First-principles data

compound & symmetry & system & functional & remark & total spin moment per cell [Bohr magnetons] & max. atomic spin moment m$_{s}$ [Bohr magnetons] \\
\hline
cubic Mg$_{6}$NiO$_{8}$ & Fm$\bar{3}$m, #225 & neutral Ni-on-Mg antisite, 30-atom simulation cell & DFT (r2SCAN) & - & 2 & 1.671 \\
cubic perovskite strontium metasilicate & - & La dopant on a Sr site, 1 out of 8 & r²SCAN+D3(BJ)-ATM & doubtful & 0.407 & 0.025 \\
wurtzite zinc sulfide & P6$_{3}$mc, #186 & Na dopant on a Zn site, 1 out of 18 & DFT-PBEsol & doubtful & 0.201 & 0.021 \\
tetragonal K$_{4}$OBr$_{2}$ & I4/mmm, #139 & S dopant on a Br site, 1 out of 10 & DFT (r2SCAN) & - & 1 & 0.210 \\
orthorhombic MgScAlO$_{4}$ & Imma, #74 & neutral Sc-site vacancy, 28-atom simulation cell & vdW-DF-cx & - & 3 & 0.572 \\
Sc3InAl4N8 & Pm & O substituting for N (site 3 of 8), 4.17% O & DFT (r2SCAN) & - & 1 & 0.111 \\
tetragonal MgBi$_{2}$O$_{6}$ & P4$_{2}$/mnm, #136 & Nb dopant on a Mg site, 1 out of 4 & hybrid DFT (HSE06) & doubtful & 0.250 & 0.027 \\
monoclinic MgMn$_{2}$Cl$_{6}$ & C2/m, #12 & neutral Mn-site vacancy, 36-atom simulation cell & rVV10 & not the ground state & 33 & 4.461 \\